## MgSiO3 (space group C2/m), +3% biaxial strain in the (100) plane, other dimensions held
LDA results
remark: doubtful
energy relative to the unstrained cell: 22.51 meV/atom

## Zn3S2Se (space group Imm2, no. 44), (010) plane strained biaxially by -1%
PBEsol results
volume: 20 Å³/atom